We ran HSE12 on the (100) surface of orthorhombic InAlAsSb (Pmn21) (10.8 Å thick film) and found that its computed Eg (direct) is 2.014 eV.

We ran HSE06 on the (11-20) surface of trigonal CsYSnCl6 (P312) (3.6 Å thick film) and found that its computed Eg (direct) is 4.014 eV.

When the (11-20) surface of rhombohedral ScInSe2 (R-3m) (3.9 Å thick film) is calculated with HSE06, the computed Eg (direct) is 2.634 eV.

We ran HSE06 on the (010) surface of monoclinic Tl2HfSe3 (P21/m) (7.9 Å thick film) and found that its computed Eg (direct) is 2.740 eV.

When the (100) surface of CaSn2Te3 (Immm) (11.2 Å film) is calculated with HSE03, the computed Eg (direct) is 0.553 eV.

We ran HISS on the (11-20) surface of trigonal MgCdZnSe3 (P3m1) (10.4 Å thick film) and found that its computed Eg (direct) is 3.092 eV.

When the (100) surface of tetragonal Mg2Cd3Se2Te3 (I-4m2) (6.7 Å thick film) is calculated with r²SCAN+D4, the computed Eg (direct) is 2.044 eV.

When the (11-20) surface of rhombohedral Na2Li2SrP2 (R-3m) (8.8 Å thick film) is calculated with HSE12s, the computed Eg (direct) is 1.448 eV.